Calculated properties

Hg4SeS3 (space group Pmn21) was studied in r2SCAN+rVV10, where its volumetric mass density equals 7.68 g cm⁻³, its energy above the convex hull of competing phases equals 42 meV per atom and its cohesive energy (E_coh) equals 2.07 eV per atom.
CsTi15N18 (space group P-31m) was studied in DFT (r2SCAN), where its volumetric mass density equals 4.52 g cm⁻³, its energy above the convex hull of competing phases equals 43 meV per atom, its cohesive energy (E_coh) equals 6.34 eV per atom and its density of states at the Fermi level equals 0.30 per eV per atom.
Within BEEF-vdW, Pt4Sn5 (space group P63/mmc) is found to have a volumetric mass density of 11.41 g cm⁻³, an energy above the convex hull of competing phases of 14 meV per atom and a density of states at the Fermi level of 0.36 per eV per atom.
Ga₂Ni₁₂CoSb (space group I4/mmm) was studied in DFT (r2SCAN), where its volumetric mass density equals 9.37 g cm⁻³, its energy above the convex hull of competing phases equals 30 meV per atom, its cohesive energy (E_coh) equals 4.44 eV per atom and its density of states at the Fermi level equals 0.87 per eV per atom.
Within DFT (r2SCAN), OsLiO₄ (space group Cmmm) is found to have a volumetric mass density of 6.71 g cm⁻³, an energy above the convex hull of competing phases of 103 meV per atom and a cohesive energy (E_coh) of 4.79 eV per atom.
Within r2SCAN+rVV10, In₁₇Cu₅Se₂₈ (space group P1) is found to have a volumetric mass density of 5.68 g cm⁻³, an energy above the convex hull of competing phases of 27 meV per atom and a cohesive energy (E_coh) of 3.42 eV per atom.
Within DFT (r2SCAN), M-type lutetium orthotantalate (space group C2/c) is found to have a volumetric mass density of 9.82 g cm⁻³, an energy above the convex hull of competing phases of -60 meV per atom and a cohesive energy (E_coh) of 7.46 eV per atom. As measured, LuTaO4 (phase not stated) has a density of 9.75 g/cm³.
Within DFT (r2SCAN), HfPt5Al (space group P4/mmm) is found to have a volumetric mass density of 17.37 g cm⁻³, an energy above the convex hull of competing phases of 16 meV per atom, a cohesive energy (E_coh) of 6.51 eV per atom and a density of states at the Fermi level of 0.29 per eV per atom.
Within DFT-PBEsol, scheelite zirconium orthogermanate is found to have a volumetric mass density of 6.06 g cm⁻³ and an energy above the convex hull of competing phases of -8 meV per atom.
Rb2CoWTe2O12 (space group C2/m) was studied in r2SCAN+U, where its volumetric mass density equals 5.69 g cm⁻³ and its energy above the convex hull of competing phases equals 18 meV per atom.
Gd₆O(CO₃)₆(OH)₄ (space group P3) was studied in DFT (r2SCAN), where its volumetric mass density equals 5.67 g cm⁻³, its energy above the convex hull of competing phases equals 27 meV per atom and its cohesive energy (E_coh) equals 6.07 eV per atom.
AuScSi (space group P6̄m2) was studied in DFT (r2SCAN), where its volumetric mass density equals 8.46 g cm⁻³, its energy above the convex hull of competing phases equals -57 meV per atom, its cohesive energy (E_coh) equals 4.83 eV per atom and its density of states at the Fermi level equals 0.12 per eV per atom.